PBE+D3(BJ) predicts that a neutral sulfur-site vacancy (VS) (site 4 of 5) in Hf<sub>3</sub>ZrS<sub>5</sub>Se<sub>3</sub> [Pm, monoclinic] (24 atoms per supercell, pure elements as reference) has a formation energy of 4.31 eV.
GGA-PBEsol predicts that a neutral germanium-site vacancy (VGe) (site 1 of 2) in GeSiO<sub>4</sub> [Pmmm, orthorhombic] (36 atoms per supercell, pure elements as reference) has a formation energy of 10.96 eV.
r2SCAN+rVV10 predicts that a neutral germanium-site vacancy (VGe) (site 2 of 6) in SnSi<sub>5</sub>Ge<sub>6</sub> [P3m1, trigonal] (48 atoms per supercell, pure elements as reference) (remark: doubtful: it includes the strain energy of another functional's geometry) has a formation energy of 1.41 eV.
PET-OMAD-S (machine-learned potential) gives a neutral Pt interstitial in Pt2Al3 [P-3m1] (30-atom cell, Al-rich) a formation energy of 2.17 eV.
LDA gives a neutral iron-site vacancy (VFe) in LiFeP [P4/nmm, tetragonal] (24 atoms per supercell, pure elements as reference) a formation energy of 1.89 eV.
GGA-PBEsol gives neutral arsenic on the phosphorus site (AsP) (site 3 of 3) in In<sub>4</sub>Ga<sub>2</sub>P<sub>3</sub>As<sub>3</sub> [P1, triclinic] (24 atoms per supercell, pure elements as reference) a formation energy of -0.03 eV.
SCAN gives a neutral silver-site vacancy (VAg) in rocksalt silver monobromide (32-atom host supercell, Ag-rich regime) (remark: doubtful: it includes the strain energy of another functional's geometry) a formation energy of 0.29 eV.
PBE+D3 predicts that a neutral bismuth-site vacancy (VBi) (site 3 of 4) in Bi<sub>2</sub>SbTe<sub>3</sub> [P3m1, trigonal] (36 atoms per supercell, pure elements as reference) (remark: doubtful: it includes the strain energy of another functional's geometry) has a formation energy of 1.51 eV.
r2SCAN+rVV10 predicts that a neutral Al vacancy (site 2 of 3) in MgAl2 [Cmmm] (36-atom cell, Mg-rich) (remark: doubtful: it includes the strain energy of another functional's geometry) has a formation energy of 0.79 eV.
GGA-PBEsol predicts that neutral hafnium on the zirconium site (HfZr) in a sheet of Hf<sub>2</sub>ZrSeS<sub>5</sub> (36 atoms per supercell, pure elements as reference) has a formation energy of -0.02 eV.
SevenNet-0+D3(BJ) (machine-learned potential) gives a neutral nitrogen-site vacancy (VN) (site 2 of 8) in Ge<sub>3</sub>Si<sub>3</sub>N<sub>8</sub> [Pm, monoclinic] (28 atoms per supercell, pure elements as reference) a formation energy of 3.12 eV.
MACE-MPA-0 (machine-learned potential) predicts that a neutral oxygen-site vacancy (VO) (site 1 of 4) in Sn<sub>3</sub>GeO<sub>8</sub> [Pmmm, orthorhombic] (24 atoms per supercell, pure elements as reference) has a formation energy of 4.35 eV.
GGA-PBE gives a neutral tin-site vacancy (VSn) (site 2 of 4) in Sn<sub>4</sub>Ge<sub>2</sub>Se<sub>3</sub>Te<sub>3</sub> [P3m1, trigonal] (36 atoms per supercell, pure elements as reference) (remark: doubtful: it includes the strain energy of another functional's geometry) a formation energy of 0.87 eV.
GGA-PBE predicts that a neutral nickel-site vacancy (VNi) in MgNiO<sub>2</sub> [R-3m, rhombohedral] (28 atoms per supercell, pure elements as reference) has a formation energy of 1.41 eV.
r²SCAN predicts that neutral phosphorus on the arsenic site (PAs) (site 4 of 4) in Ga<sub>5</sub>PAs<sub>4</sub> [Cm, monoclinic] (30 atoms per supercell, pure elements as reference) (remark: doubtful: it includes the strain energy of another functional's geometry) has a formation energy of -0.11 eV.
LDA predicts that a neutral S vacancy in WSTe [P-6m2] (under -1.2% of biaxial strain in the (0001) plane, 24-atom cell, from the pure elements) (remark: doubtful: it includes the strain energy of another functional's geometry) has a formation energy of 4.43 eV.
GGA-PBEsol predicts that a neutral Si vacancy (3-fold site) in SiC [C2/m] (48-atom cell, Si-rich) has a formation energy of 2.90 eV.
GGA-PBEsol predicts that a neutral hafnium-site vacancy (VHf) (site 2 of 2) in Hf<sub>3</sub>ZrO<sub>8</sub> [P2/m, monoclinic] (24 atoms per supercell, pure elements as reference) has a formation energy of 17.71 eV.
rev-vdW-DF2 predicts that a neutral sulfur-site vacancy (VS) (next to 3 Sn) in TiSn<sub>3</sub>S<sub>4</sub>Te<sub>4</sub> [R3m, rhombohedral] (24 atoms per supercell, pure elements as reference) (remark: doubtful: it includes the strain energy of another functional's geometry) has a formation energy of 1.29 eV.
r2SCAN+rVV10 gives neutral palladium on the zinc site (PdZn) (next to 8 Cd, 2 Pt and 2 Zn) in PdPtCd<sub>4</sub>Zn<sub>2</sub> [Pmm2, orthorhombic] (32 atoms per supercell, pure elements as reference) (remark: doubtful: it includes the strain energy of another functional's geometry) a formation energy of -0.88 eV.
MACE-MPA-0 (machine-learned potential) predicts that a neutral aluminum-site vacancy (VAl) in Ga<sub>3</sub>AlN<sub>4</sub> [Cmm2, orthorhombic] (+1% biaxial (110) strain, 32-atom supercell, elemental reference states) has a formation energy of 8.30 eV.
r²SCAN gives a neutral cadmium-site vacancy (VCd) (5-fold site) in cadmium oxyorthosilicate [P4/nmm, tetragonal] (36 atoms per supercell, pure elements as reference) (remark: doubtful: it includes the strain energy of another functional's geometry) a formation energy of 5.77 eV.
PET-OMat-S (machine-learned potential) gives a neutral nitrogen-site vacancy (VN) (next to 1 Si) in zinc silicon nitride [P3m1, trigonal] (36 atoms per supercell, pure elements as reference) a formation energy of 1.29 eV.
r2SCAN+rVV10 gives neutral phosphorus on the aluminum site (PAl) in InAlP<sub>2</sub> [P-4m2, tetragonal] (32 atoms per supercell, pure elements as reference) a formation energy of 3.53 eV.